First-principles data

RPBE ΔSCF on r²SCAN+rVV10 geometries predicts that a surface Ta atom (bonded to 3 N, and to N and F of the adsorbate; 0.3 Å above the adsorbate-free surface's top heavy atom) beside reacted NF3 (split into N (on Ta) and 3 × F (on Ta)) on distorted cubic TaN(100) without adsorbates (0.65 nm⁻² coverage) (remark: its lab check passed, but had no case like this; the thin slab distorts; the surface is metastable, as it has a lower form; the slab is probably too thin, so it may be 0.4 eV off; other products may be lower) has a core-level Ta 4f7/2 binding-energy shift (relative to the substrate's own line) of 0.77 eV.
ωB97M-V//ωB97X-D3(BJ) gives gaseous CClI3 (name: chlorotriiodomethane) a I 5p share of the orbital emptied by vertical ionization of 100 % and a root-mean-square radius of the orbital emptied by vertical ionization of 2.5 Å.
PBEsol + dilute-defect thermodynamics gives W on Al's site in Al5W (P6322) (the 6g Al site) (remark: not checked against measurements) an effective formation energy at low temperature (stoichiometric crystal) of 1.91 eV.
optB88-vdW//rev-vdW-DF2 gives the reaction Al(C2H5)(dmap)* → Al(C2H5)* + dmap* on Al/Ni-terminated NiAl(110) (dmap: 1-dimethylamino-2-propoxide) (remark: this method puts whole depositions too far uphill) a reaction energy (each species adsorbed separately) of 0.86 eV.
rev-vdW-DF2 predicts that the reaction MoCl4(g) + 12 SiHCl3(g) → MoSi2(s) + 10 SiCl4(g) + 6 H2(g) (remark: this method missed its lab check, putting depositions too far uphill) has an electronic reaction energy of -3.88 eV, a reaction free energy with each gas at 1 bar (200 °C) of -4.47 eV, a reaction free energy with each gas at 1 bar (300 °C) of -4.54 eV and a reaction free energy with each gas at 1 bar (400 °C) of -4.62 eV.
RPBE on rescaled r²SCAN geometries gives a free-standing 0.67 nm thick (111) film of Ir (iridium) (Fm$\bar{3}$m) (3 atomic layers thick, top surface covered by an ordered chlorine overlayer at 7.8 atoms nm⁻², T = 300 K, current ∥ [10$\bar{1}$]) (remark: not checked against measurements; the adsorbed atoms are so close that they probably repel and overlap) a ballistic conductance per width (Fermi level shifted by -0.2 eV) of 13.4 G₀/nm, a ballistic conductance per width (Fermi level shifted by -0.1 eV) of 13.4 G₀/nm, a ballistic conductance per width (Fermi level shifted by +0.1 eV) of 13.7 G₀/nm and a ballistic conductance per width (Fermi level shifted by +0.2 eV) of 13.5 G₀/nm.
r²SCAN-D4//ωB97X-D3(BJ) gives the gas-phase reaction WCl5 + Si(OH)(OSiH3)3 → W(OSi(OSiH3)3)Cl4 + HCl (second reactant: a molecular model of a lone silanol; surface modeled: silica) (remark: not checked against measurements; strong spin-orbit coupling is left out) an activation enthalpy at 298 K (from separated reactants, doublet path) of -21.2 kJ/mol.
HSE06-D3(BJ)//r²SCAN+rVV10 gives the etch step *GaCl2 + *O + HCl(g) → *GaCl2-Cl + *O-H (HCl splitting its H-Cl bond; once the site has reacted with 2 HCl) on clean surface of amorphous InGaZnO$_4$ (surface area of 1.16 nm² per cell) (remark: not checked against measurements; one patch of a glass that a learned potential made) an adsorption energy before reaction (negative if bound) of -0.82 eV.
ωB97M-V/SMD//B3LYP-D4 gives the oxidation in water of the germanium–hydrogen bond of GeH(GeH$_3$)$_2$-H, a cluster representing germanium, by H$_2$O$_2$ (1 further explicit water, etchant at 1 mol/L, one-step oxidation) (remark: this method missed its lab check) a Gibbs energy of the reactant complex relative to the separated reactants (25 °C) of 28.4 kJ/mol and a Gibbs energy of the product complex relative to the separated reactants (25 °C) of -336.2 kJ/mol.
r²SCAN+rVV10 predicts that O adatom on a freestanding 2H-WSe$_2$ monolayer (remark: the same atoms are lower as another defect; not checked against measurements) has a formation energy when neutral (from O2 gas) of 0.44 eV.
r2SCAN meta-GGA predicts that Ni substituting for Si at the metastable form of the coincidence interface of Si-terminated NiSi2(111) with N-terminated TiN(111) (substituting on the most compressed Si site, one antisite atom per 0.88 nm², matched at 7:12 surface cells, rotated by 10.9°, TiN strained by -2.8% and -2.8%) (remark: not checked against measurements; an idealized interface, with no sites tried inside the TiN; the clean interface may be only metastable; the antisite atom relaxes over 1 Å off that site) has a segregation energy from a substitutional site in bulk NiSi2 (negative if bound) of 1.70 eV.
r2SCAN meta-GGA predicts that wurtzite-type AlN with scandium substituted on 8.33% of the cation sites ((0001) film, 0% biaxial strain, one Al$_{44}$Sc$_4$N$_{48}$ SQS, single-domain) (remark: not checked against measurements) has a piezoelectric constant e33 of 1.69 C/m², a piezoelectric constant e31 of -0.62 C/m², a piezoelectric constant e15 of -0.28 C/m² and a piezoelectric constant e31,f of a clamped film of -1.21 C/m².
B3LYP-D4/C-PCM predicts that the aqueous Si(OH)$_3$-OSiH$_3$ + HF reaction (Si–O cleavage, SiO$_2$ cluster model) (explicit solvation by 6 further H2O, 1 mol dm⁻³ etchant, by an associative mechanism) (remark: this method missed its lab check) has a Gibbs energy rise at 25 °C (between the two points that set ωB97M-V's barrier) of 60.7 kJ/mol.
r2SCAN meta-GGA predicts that an O atom (bonded to 1 In and 3 Zn; 3.11 Å from the defect) at interstitial H (charge +1; as a hydroxyl; nearest metals Zn at 2.3 Å, In at 2.5 Å, Zn at 2.6 Å, In at 2.7 Å and Zn at 3.2 Å) in amorphous In-Ga-Zn-O (In:Ga:Zn = 1:1:2) (remark: not checked against measurements; a learned potential made the glass; without the cell's charged background, about 0.2 eV higher per unit of positive charge; with the core hole its sign may differ) has an initial-state O 1s binding-energy shift (relative to its element's mean in the defect-free film) of 0.35 eV and an initial-state O 1s binding-energy shift (relative to the same atom without the defect) of 0.00 eV.
HISS predicts that vacant O site near the boundary between non-crystalline SiO$_2$ and non-crystalline InGaZnO$_4$ (a-SiO$_2$ side, 0.1 Å from interface 2, local coordination 2 In + 1 Si) (remark: one site in one model; a metastable level in HSE06; a nearby site is lower; a lower state of another sort isn't counted; the same calculation in HSE06 missed its lab check) has a transition level above valence band of amorphous InGaZnO4 (+2/+1) of 3.23 eV.
r²SCAN on HSE06 geometries gives P replacing O (P$_{\mathrm{O}}$) in β-gallium oxide (C2/m) (charge 0, spin 1/2, on the O site with 3 Ga at a mean 1.91 Å, about Cs symmetry, nucleus: Ga with 3 O at 1.83 to 1.84 Å and 1 P at 2.20 Å, 2.2 Å from the atom with the most spin) (remark: this charge is never the stable one; the isotropic part lacks core polarization; in a test radical the isotropic part was over 25% off the all-electron value) an isotropic ⁶⁹Ga hyperfine coupling a of -60.0 MHz and an axial ⁶⁹Ga hyperfine coupling b (A∥ = a + 2b) of 4.00 MHz.
r²SCAN+rVV10 gives wurtzite Al0.67Sc0.33N with B on 8.33% of the cation sites ((0001) film at -1% biaxial strain, one quasi-random Al28Sc16B4N48 cell, single domain) (remark: not checked against measurements) a piezoelectric constant e33 of 1.77 C/m², a piezoelectric constant e31 of -0.80 C/m², a piezoelectric constant e15 of -0.33 C/m² and a piezoelectric constant e31,f of a clamped film of -1.86 C/m².
harmonic transition-state theory on optB88-vdW//rev-vdW-DF2 predicts that the dissociation of adsorbed HF into adsorbed F and H on Si-terminated Mo$_3$Si(110) (remark: the same calculation in rev-vdW-DF2 missed its lab check on barriers) has a log10 of the forward rate constant in s⁻¹ (200 °C) of 9.3, a log10 of the forward rate constant in s⁻¹ (300 °C) of 9.7, a log10 of the forward rate constant in s⁻¹ (400 °C) of 10.0, a log10 of the backward rate constant in s⁻¹ (300 °C, per site at unit coverages) of 1.5 and a log10 of the reaction probability per collision from the gas (300 °C) of -2.3.
r2SCAN meta-GGA predicts that Al-terminated θ-CuAl2(001) under a thin melt-quenched SiO2 layer (layer of 40 atoms per nm², mean of 2 samples, 144 Å² surface cell) (remark: not checked against measurements; a learned potential made the layer) has a fraction of reflected electrons that keep their in-plane wavevector of 0.53 and a fraction of electrons reflected into another band of 0.41.
ωB97M-V//PBE0-D3(BJ) gives the gas-phase reaction Co(OAc)3 → Co(OAc)2 + OAc (remark: not checked against measurements; the functionals disagree widely) a bond dissociation enthalpy at 298 K of 220.9 kJ/mol, a Gibbs energy of reaction at 298 K and 1 bar of 151 kJ/mol, a Gibbs energy of reaction at 500 K and 1 bar of 104 kJ/mol and a Gibbs energy of reaction at 700 K and 1 bar of 58 kJ/mol.
DFT (PBEsol) predicts that adsorbed atomic O on the (111) surface of Ni (nickel) (Fm$\bar{3}$m) (unreconstructed vicinal (557), A-type steps, 12.0 Å terraces, one O per 7.3 Å of step, O in an hcp site at the step, bound to 2 edge and 1 terrace Ni atoms) (remark: converged only to about 0.04 eV) has a change in the work function from the clean surface's of 0.24 eV.
HSE06 hybrid DFT gives Co replacing Si (Co$_{\mathrm{Si}}$) in 4H-silicon carbide (P6$_3$mc) (4H polytype, charge 0, spin 1/2, on the hexagonal site of Si, about Cs symmetry, nucleus: Co with 4 C at 1.92 to 1.96 Å, part of the defect and with the most spin) (remark: may be spin-contaminated) a net spin on the atom (in its Voronoi cell) of 1.468 electrons, a net s spin on the atom (in its PAW sphere) of 0.011 electrons, a net p spin on the atom (in its PAW sphere) of 0.002 electrons and a net d spin on the atom (in its PAW sphere) of 1.375 electrons.
r²SCAN with HSE06 band edges gives interstitial Ti in GeSi3 (P-4m2) (an ordered alloy) (remark: a lower state may be missing; a charge may not be stable; this method missed its lab check) a highest stable charge of 2 e.
r2SCAN meta-GGA predicts that wurtzite-type GaN with gadolinium substituted on 16.7% of the cation sites ((0001) epitaxial film, +1% biaxial strain, alloy modeled by one Ga$_{40}$Gd$_8$N$_{48}$ SQS) (remark: not checked against measurements) has a lattice constant a of 3.331 Å and a lattice constant c of 5.240 Å.